Calculated properties

cubic Mn₂CoSi (F-43m); GGA-PBEsol (remark: doubtful: the cell is unstable against strain in DFT); Voigt–Reuss–Hill shear modulus: 108.5 GPa; aggregate Young's modulus Y (VRH): 283.9 GPa; stiffness matrix element C11: 321.5 GPa; stiffness matrix element C12: 208.2 GPa; stiffness matrix element C44: 167.4 GPa; VRH Poisson's ratio: 0.308
triclinic Cd₂SiGeP₃Bi (P1); DFT-LDA; E_f: -0.01 eV per atom
cubic Zr₃Ir (Pm-3n); SOGGA; calculated bandgap energy: 0.00 eV; vs expt.: Zr3Ir (I-42m): band gap = 0 eV (a metal, no gap)
cubic ReRuFeAl (F-43m); r²SCAN; density of states within about 0.2 eV of the Fermi energy: 0.622 states/eV per atom; mean Fermi velocity ⟨v_F⟩: 2.988 10⁵ m/s; spin polarization near the Fermi level: -16.92 %; maximum atom-resolved spin moment: 2.442 Bohr magnetons
cubic ZrTiCo₂ (Fm-3m); r²SCAN; density of states within about 0.2 eV of the Fermi energy: 0.592 states/eV per atom; mean Fermi velocity ⟨v_F⟩: 3.607 10⁵ m/s; spin polarization near the Fermi level: 55.26 %; maximum atom-resolved spin moment: 1.444 Bohr magnetons
tetragonal Ta₃TiCr₂Pt₂ (I4mm); r²SCAN; E_f: -0.33 eV per atom
BeAu2SiTeSe3 (P1); r²SCAN (remark: doubtful: it includes the strain energy of another functional's geometry); E_f: -0.27 eV per atom
Ni4SnSi3 (Cmm2); r²SCAN (remark: without LO-TO splitting); highest Γ-point phonon frequency: 349 1/cm